SrScSn (P4/nmm, no. 129) was studied in hybrid DFT (HSE06), where its calculated band gap equals 0.00 eV.